First-principles data

formula & symmetry & theory & excess of the least direct gap over the band gap by DD-r2SCANH [eV] \\
\hline
RbLiHgTe2 & I-4m2 & DD-r²SCANH with spin-orbit coupling & 0.00 \\
B1 MgS & - & DD-r²SCANH & 1.19 \\